Computed values

H-terminated Si(100)-(2×1) (one H per dimer atom), band of the N-C stretch of CH2 bonded to C and N (mixed with the rock of CH3 bonded to C; C-C stretch of CH3 bonded to C; the lower in wavenumber of 2 such; one mode per cell) at the reacting site after the step Si-H* + Hf(NEtMe)4 → Si-Hf(NEtMe)3* + HNEtMe, 1.2 nm² cell by r²SCAN+rVV10 (remark: not checked against measurements; this method's intensities are noisy on Si and Ge, and weak ones by twofold or more; the product may have lower forms) -> integrated IR absorption intensity per cell, polarised along the surface normal 0.0 km/mol
atomic Ti adsorbed on Si-terminated C54-TiSi2(111) precovered with 8.8 Si per nm², 1.36 nm² cell by rev-vdW-DF2 -> smallest bond length between Ti of the adsorbate and Si of the surface 2.40 Å, shortest titanium-titanium bond from adsorbate to surface 2.95 Å
SiO2 on the {0001} faces of 4H-SiC (structural model 4), Si atom (bonded to 4 C at 1.78 to 1.92 Å; 1.8 Å from the defect's centre; 1.4 Å into the 4H-SiC from the interface at the C face (000-1) of 4H-SiC) at a C dangling bond (backed by three Si) (charge -1; 0.9 Å into the 4H-SiC from the interface at the C face (000-1) of 4H-SiC) in a stack by HSE06 ΔSCF (remark: atoms' shifts narrowly missed their lab check; one small model of the interface; the frozen core made Si's shifts 12% too large in test molecules) -> change in the same atom's Si 2p binding energy on introducing the defect -0.99 eV
Cu(110) slab, initially bare, with I surface coverage of 11.2 atoms per square nanometre, removal of one surface atom as Cu(g), 0.72 nm² cell by RPBE//r²SCAN+rVV10 (remark: not checked against measurements; a rebuilt layer, which a real surface needn't reach; an upper bound; r2SCAN+rVV10's magnetism here may be an artefact) -> energy cost of removal at the easiest site found, with any ligands abstracted from the surface 3.49 eV
Ru(0001) surface with a 1/4 ML p(2×2) oxygen adlayer in hcp hollow sites, Hf atom (bonded to 10 C and 2 Cl, and to O of the surface) of intact adsorbed HfCp2Cl2, coverage 0.99 per nm² by PBEsol ΔSCF on r²SCAN+rVV10 geometries (remark: its lab check passed, but had no case like this; its calibration, in a metal, may not carry over; less sure for a transition metal in a compound) -> Fermi-referenced Hf 4f7/2 XPS binding energy calibrated to a single measured peak 16.19 eV
dangling bond of N3≡Ga• type near the GaN(1-100)/SiO2 interface, 0.7 Å into the GaN from interface 2, total charge 0, reaction: Ga• + H2 → Ga-H + H by r2SCAN meta-GGA (remark: one path at one site in one model; a doubtful saddle; no saddle lies above both ends; the end was held apart, and is no minimum; only H's modes are counted; not checked against measurements) -> change in forward barrier height due to zero-point energy, for hydrogen -0.103 eV, zero-point energy contribution to the forward reaction barrier for deuterium -0.073 eV, change in reverse barrier height due to zero-point energy, H case 0.000 eV, ΔZPE of the reverse barrier with deuterium 0.000 eV, reaction ZPE change, products minus reactants, with ¹H -0.103 eV, zero-point energy correction to the reaction energy, with deuterium -0.073 eV
amorphous ternary oxide containing indium and gallium in a mole ratio of 2 to 1, O atom (bonded to 2 In and 1 Ga; 3.58 Å from the defect) at an O vacancy holding one H (charge +1; as H on metal; the missing O was bonded to 1 In and 2 Ga; nearest metals Ga at 2.1 Å, Ga at 2.5 Å, In at 3.1 Å, Ga at 3.2 Å and Ga at 3.6 Å) by r2SCAN meta-GGA (remark: such values missed their lab check; a learned potential made the glass) -> ¹⁷O C_Q 4.11 MHz, EFG asymmetry parameter η 0.29
monoclinic ZrO2, chromium incorporated on the zirconium sublattice (Cr(Zr)), net spin 0 μB at charge +2 and 1 μB at charge +1 by HISS + one-dimensional multiphonon theory with HSE06 coupling (remark: the same atoms are lower as another defect; the spin is unsure; a lower electronic state was found; the host also self-traps holes; such values missed their lab check badly, and real capture can be far faster) -> hole capture cross-section σ_p at 300 K via direct multiphonon emission, defect charge q = +1 before capture 4.9e-21 cm²
dissociation of adsorbed SiF2CH3 into SiFCH3* and F* on Si-terminated t-MoSi2(112) (tetragonal) by harmonic transition-state theory on optB88-vdW//rev-vdW-DF2 (remark: the same calculation in rev-vdW-DF2 missed its lab check on barriers; no saddle was found on the path) -> log10 of the forward rate coefficient in s⁻¹ at 200 °C 8.0, log10 of the forward rate coefficient in s⁻¹ at 300 °C 8.9, log10 of the forward rate coefficient in s⁻¹ at 400 °C 9.5, log10 of the reverse rate coefficient in s⁻¹ per surface site at 300 °C, for unit coverages of the reacting species 8.8
a-InGaZnO (In:Ga:Zn = 3:1:1), Zn atom (bonded to 4 O; 2.83 Å from the defect) at an O vacancy holding two H (charge +2; as one H on metal and a hydroxyl; the missing O was bonded to 1 In and 3 Zn; nearest metals In at 2.0 Å, Zn at 2.1 Å, Zn at 2.3 Å, Zn at 2.8 Å and Zn at 3.1 Å) by r2SCAN meta-GGA (remark: not checked against measurements; a learned potential made the glass; without the cell's charged background, about 0.2 eV higher per unit of positive charge; with the core hole its sign may differ) -> initial-state ΔBE(Zn 1s) vs. the Zn mean in the defect-free film 0.19 eV, initial-state zinc 1s core-electron binding energy minus that of the same atom without the defect 0.05 eV
H_i defect in amorphous In-Ga-Zn oxide, cation ratio In:Ga:Zn = 1:1:4, 156-atom sample no. 2 by HISS + transition-state theory with r²SCAN prefactors (remark: a learned potential made the glass; the activation energy is too high, to judge by measurements) -> log₁₀(D / cm² s⁻¹) in charge state +1 at 100 °C -20.2, log₁₀(D / cm² s⁻¹) in charge state +1 at 200 °C -16.1, log₁₀(D / cm² s⁻¹) in charge state +1 at 300 °C -13.5, log₁₀(D / cm² s⁻¹) in charge state +1 at 400 °C -11.6
N in place of one Ir atom in the top plane of the stepped Ir(211) surface, N relaxes off the site by rev-vdW-DF2 -> z(N) − z(top atoms of clean surface) 0.85 Å, off-site displacement of N 2.19 Å, d_min(N–Ir) 1.85 Å, Bader charge of the nitrogen atom -0.62 e, maximal displacement magnitude among host atoms 0.16 Å
F on O's site in amorphous In-Ga oxide (In:Ga = 3:1), at an O site originally bonded to Ga at 1.95 Å, In at 2.14 Å, In at 2.26 Å, In at 2.45 Å by HSE06 hybrid DFT (remark: a learned potential made the glass; not checked against measurements; one site in one model) -> incorporation energy of ½F2 into the O vacancy (initial charge 0, final charge +1, Fermi energy at the CBM, negative if exothermic) -4.68 eV, incorporation energy of ½F2 into the O vacancy (initial charge +2, final charge +1, Fermi energy at the CBM, negative if exothermic) -4.27 eV
bare Co(0001), surface Co atom (bonded to 9 Co, and to S of the adsorbate; 0.1 Å above the adsorbate-free surface's top heavy atom; one of 2 alike) beside the adsorbed product of the step EtSH → SEt* + H* (EtSH dissociates at a bond to H), coverage 1.19 per nm² by PBEsol ΔSCF on r²SCAN+rVV10 geometries (remark: its lab check passed, but had no case like this; its calibration, in a metal, may not carry over; the product may have lower forms; about the mean of a spin-split line) -> Fermi-referenced Co 2p3/2 XPS binding energy calibrated to a single measured peak 778.18 eV
amorphous silicon nitride with excess silicon and 13 at.% incorporated H (SiN:H, simulated as Si52N56H16), reaction Si-H + HF → Si-F + H2 of one molecule with one Si-H bond, at one 1.47 Å bond picked for a low transition state, with the attacked Si bonded to 1 H and 3 N, and the leaving H to 1 Si by r²SCAN+rVV10 (remark: the glass is a bond-switching model) -> calculated supercell bandgap at the Γ point prior to insertion of the molecule 2.65 eV, calculated reactant-state energy gap of the cell at the Gamma point (molecule alongside) 2.68 eV, calculated supercell band gap at Γ in the product state 2.66 eV
wurtzite GaN in P63mc, oxygen incorporated on the nitrogen sublattice neighboring a missing gallium atom (O(N)–V(Ga)), charge -1, spin 1/2, about C1 symmetry, nucleus: N with 4 Ga at 1.95 to 1.96 Å, 2.98 Å from the atom with the most spin by r²SCAN on HSE06 geometries (remark: in a test radical the isotropic part was over 25% off the all-electron value) -> isotropic hyperfine parameter A_iso of ¹⁴N 4.47 MHz, ¹⁴N anisotropic hyperfine constant b (A∥ = a + 2b) 2.32 MHz
β-Si3N4(0001) with 6.0 NH2 and 6.0 NH per nm², band of the N-H stretch of weakly hydrogen-bonded NH bonded to two Si (mixed with the antisymmetric N-H stretch of NH2 bonded to Hf and Si; one mode per cell) at the reacting site after the step N-H* + Hf(NEtMe)4 → N-Hf(NEtMe)3* + HNEtMe, 1.5 nm² cell by DFT (PBEsol) (remark: the product may have lower forms) -> bond length averaged over the stretching bonds 1.024 Å
the gas-phase dissociative electron attachment e⁻ + GaMe2(OEt) → GaMe2⁻ + OEt by ωB97M-V//ωB97X-D3(BJ) (remark: not checked against measurements; a structure keeps a stray imaginary mode) -> E_th (thermochemical, 0 K) 3.03 eV
isolated neutral Si–Ta atom pair, lowest electronic state found, relative to the separate atoms by scalar-relativistic LDA (remark: not checked against measurements; lacks spin-orbit coupling, which matters here) -> interaction potential at an internuclear distance of 0.9 Å 180.8 eV, interaction potential at an internuclear distance of 1 Å 114.2 eV, interaction potential at an internuclear distance of 1.1 Å 71.38 eV, interaction potential at an internuclear distance of 1.2 Å 44.62 eV, interaction potential at an internuclear distance of 1.3 Å 27.88 eV, interaction potential at an internuclear distance of 1.4 Å 17.13 eV
a-HfO2 with an OH site density of 6.7 sites/nm², MoO2Cl2 adsorbed on a full inhibitor layer of butylphosphonic acid (bound by BuPO3H2 + OH* → PC4H10O3* + H2O; 3.3 per nm²), less one molecule per cell,, 1.19 nm² cell by optB88-vdW//r²SCAN+rVV10 (remark: not checked against measurements; one patch of a glass that a learned potential made) -> energy of molecular adsorption, with negative values meaning bound -1.07 eV
Si–Si bond oxidation by H2O2 in the presence of HF in water (SiH2(SiH3)-SiH3 cluster model of Si), 3 further explicit waters, etchant at 1 mol/L, its parts already together, one-step oxidation by B3LYP-D4/C-PCM (remark: this method missed its lab check) -> ΔG at 25 °C from the lower to the upper of the two points defining the ωB97M-V barrier 120.6 kJ mol⁻¹
gas-phase reaction Li(NEt2) → LiH + EtN=CHMe by transition-state theory on ωB97M(2)//PBE0-D3(BJ) (remark: not checked against measurements; the saddle lies below the separated products) -> log10(k∞/s⁻¹) at 200 °C 2.8, log10(k∞/s⁻¹) at 300 °C 5.4, log10(k∞/s⁻¹) at 400 °C 6.7
gas-phase reaction of RuCl4 with NH3 giving the oxidative-addition product RuH(NH2)Cl4 by ωB97X-D3(BJ) (remark: a ground state's spin is unsure; spin-contaminated; a species has a lower, rearranged form; a species is a high-lying triplet, not what would really form) -> ΔS_rxn at 298 K and 1 bar -132.2 J/(mol K), ΔZPE_rxn -1.8 kJ mol⁻¹
HfN in Fm-3m, randomly placed C atoms on N sites, 5.8 per 100 lattice sites, or 12% of the N sites by DFT (PBEsol) -> d_min(C–C) 3.18 Å, minimum interatomic distance r_min for C-N pairs 3.15 Å, minimum interatomic distance r_min for C-Hf pairs 2.22 Å, d_min(N–N) 3.14 Å, minimum interatomic distance r_min for N-Hf pairs 2.23 Å, d_min(Hf–Hf) 3.13 Å
a-TiO2 with an OH site density of 4.1 sites/nm², reaction O-H* + Hf(NMe2)4 → O-Hf(NMe2)3* + HNMe2 (Hf(NMe2)4 = tetrakis(dimethylamido)hafnium) at a full inhibitor layer of 3-hexyne (bound by hexyne + H* → C6H11*; 2.7 per nm²), 1.46 nm² cell by rev-vdW-DF2//r²SCAN+rVV10 (remark: not checked against measurements; an unconfirmed saddle; one patch of a glass that a learned potential made) -> energy of the transition state with respect to the separated reactants 0.56 eV, surface reaction barrier starting from the adsorbed state 1.08 eV, change in transition-state energy due to the inhibitor (inhibited − uninhibited, most favorable site on each) 2.32 eV
the reaction CH2N* → CH2* + N* on Si-terminated ZrSi2(021) (axes c < a < b) by r²SCAN+rVV10//rev-vdW-DF2 (remark: not checked against measurements) -> ΔE_r (each adsorbed species calculated separately) -0.66 eV
alpha-quartz SiO2 in P3221, C on Si's site next to interstitial H, charge 0, spin 1/2, about C1 symmetry, nucleus: O with 1 C at 1.38 Å and 1 Si at 1.65 Å, 1.38 Å from the atom with the most spin by DD-PBE0 on HSE06 geometries (remark: this charge is never the stable one) -> ¹⁷O A_iso -12.1 MHz, axial component of the ¹⁷O hyperfine tensor, (A∥ − A_iso)/2 -16.1 MHz, ¹⁷O NQCC -9.26 MHz, integrated spin magnetization in the atom's Voronoi volume 0.080 electrons
Al substituting for Hf paired with an O vacancy at the 180° domain wall on (010) in polar orthorhombic (Pca2₁) HfO2, with the tetragonal pattern kept and the polar layers in register, charge +1, defect at (0, 0, 0) and (-0.25, -0.25, -0.25) of the non-polar parent's cell, 3-fold O site, one defect per 53 Å² of wall by r²SCAN on r²SCAN+rVV10 geometries (remark: not checked against measurements; the defect partly reverses its neighbours; uncorrected for its images' field, which can attract the wall) -> defect energy offset between the two domains, magnitude 0.649 eV
an extra Cd atom in hydrogenated amorphous silicon nitride (SiN:H) with 20% H, charge +1, mean over cells' lowest sites by r2SCAN meta-GGA (remark: this method missed its lab check; the glass is a bond-switching model; the guest binds to a flaw of the glass in some cells) -> NN distance around Cd 2.23 Å
amorphous Al2O3 with 7.2 OH per nm², carrying the product of O-H* + Ru(tmm)(CO)3 → O-Ru(CO)3(tmm·H)*, reaction Ru(CO)3(tmm·H)* + H2 → RuH(CO)3* + tmm·H2, 1.11 nm² cell by ωB97M-V//r²SCAN+rVV10 (remark: not checked against measurements; one patch of a glass that a learned potential made; the precursor's own reaction is doubtful; the slab has a lower form) -> surface reaction barrier starting from the adsorbed state 1.66 eV, energy of the transition state with respect to the separated reactants 1.53 eV, energy of the adsorbed products relative to the separated reactants -0.59 eV, net reaction energy with reactants and products at infinite separation 1.09 eV, E(separated products) − E(separated reactants), with the surface annealed -0.61 eV, by-product desorption energy 1.68 eV
Ge(OH)3-H oxidation at the Ge-H bond (oxidant: AcOOH, solvent: water), 3 further explicit waters, etchant at 1 mol/L, multistep oxidation by ωB97M-V/SMD//B3LYP-D4 (remark: this method missed its lab check; probably too high, as this functional overestimates saddles with a long O-O bond) -> ΔG(isolated reactants → TS2) at 25 °C (H-O forms while Ge-H and O-O break in TS2) 135.3 kJ mol⁻¹
In interstitial in a-WN, relaxed from the largest voids, mean over sites by PBEsol on r²SCAN geometries (remark: not checked against measurements; a learned potential made the glass; the glass settled further at some sites) -> solution energy with respect to elemental bulk In 1.58 eV